1. ZnAgMn(110) surface (space group P4/nmm), slab thickness = 3.9 Å: r²SCAN density of states within about 0.2 eV of the Fermi level 0.829 states/eV per atom
2. InRh₃(100) surface (space group I4/mmm), slab thickness = 5.9 Å: r²SCAN density of states within about 0.2 eV of the Fermi level 1.226 states/eV per atom